Simulation summary

- As2Be8EuP4 [Immm]: r²SCAN+rVV10 (remark: the magnetic order is undecided) magnetic moment 0.5 μB per atom
- Po2Te [C2]: r²SCAN magnetic moment 0.0 μB per atom
- Tl2In3Ga3Te14 [I-4]: r²SCAN magnetic moment 0.0 μB per atom
- Fe4S2Sb5Sr2Ta3Ti2 [I-4m2]: r²SCAN magnetic moment 0.0 μB per atom
- Li2Mg4Si2Te [P-3m1]: HSE06+D3 magnetic moment 0.0 μB per atom
- ThFeCoSi2 [I-4m2]: GGA-PBEsol magnetic moment 0.0 μB per atom
- CsAg [Pm-3m]: r²SCAN magnetic moment 0.0 μB per atom
- Ga2InSe4 [Imm2]: r²SCAN+rVV10 magnetic moment 0.0 μB per atom